DFT results

- Si(100)-(2×1) with the dangling bond of every dimer atom saturated by one F, surface Si atom (bonded to F and 3 Si, and to N of the adsorbate; 1.1 Å below the adsorbate-free surface's top heavy atom) beside intact adsorbed Ta(NMe2)5, adsorbate coverage of 0.85 per nm²: r2SCAN ΔSCF on r2SCAN+rVV10 geometries (remark: its lab check passed, but had no case like this; at best metastable, as a reacted form is lower) Si 2p3/2 BE (vs. E_vac of the adsorbate-free surface, one-point calibration to experiment) 106.82 eV, Si 2p3/2 core-level shift with respect to the substrate line 1.28 eV, initial-state contribution to the Si 2p3/2 core-level shift relative to the substrate peak 1.07 eV, relaxation contribution to the Si 2p3/2 chemical shift with respect to the substrate peak 0.21 eV